DFT results

NbN in Fm-3m, in shear on (111) along [-1-12], other stresses relaxed | r²SCAN (remark: in r2SCAN the structure is unstable, or nearly so, even before it's strained) | length of the most stretched Nb–N bond at 33.2% shear strain 2.549 Å | length of the most stretched Nb–N bond at 35% shear strain 2.580 Å